HSE03 run on Pd6 Si1 Zn1 [No. 139], (100) surface, 6.1 Å thin film (remark: doubtful: it includes the strain energy of another functional's geometry) finished: surface energy = 1.3 J/m²
r²SCAN+SOC run on Pt3 Si4 Zr2 [No. 64], (110) surface, 7.6 Å thin film (remark: doubtful: it includes the strain energy of another functional's geometry) finished: surface energy = 1.5 J/m²
PBEsol run on TaMoN2 [P-6m2], (11-20) surface, 5.7 Å film finished: surface energy = 2.7 J/m²
BLYP run on Au2 La8 Pt1 [No. 12], (110) surface, 10.0 Å thin film (remark: doubtful: it includes the strain energy of another functional's geometry) finished: surface energy = 0.7 J/m²
PBEsol run on Ag1 Au2 Rh1 Sc4 [No. 166], (10-10) surface, 4.1 Å thin film finished: surface energy = 1.5 J/m²
SevenNet-l3i5 (machine-learned potential) run on Ir4 Ni1 Y5 [No. 123], (110) surface, 4.7 Å thin film finished: surface energy = 0.9 J/m²
HSE06 run on As3 B2 In2 Sb1 [No. 8], (010) surface, 7.4 Å thin film (remark: doubtful: it includes the strain energy of another functional's geometry) finished: surface energy = 0.3 J/m²
MACE-MPA-0 (machine-learned potential) run on Fe1 Sc1 Zr2 [No. 62], (110) surface, 7.7 Å thin film finished: surface energy = 1.6 J/m²
r2SCAN run on Co1 Cu2 [No. 10], (001) surface, 12.3 Å thin film finished: surface energy = 1.9 J/m²
HSE06 run on Bi1 Sc3 Te2 [No. 139], (110) surface, 8.8 Å thin film (remark: doubtful: it includes the strain energy of another functional's geometry) finished: surface energy = 0.4 J/m²
HSE06 run on C3 Si1 Ti1 W1 [No. 156], (11-20) surface, 4.7 Å thin film (remark: doubtful: it includes the strain energy of another functional's geometry) finished: surface energy = 2.0 J/m²
r2SCAN run on Al1 Ru2 Sc3 [No. 123], (101) surface, 6.1 Å thin film finished: surface energy = 2.0 J/m²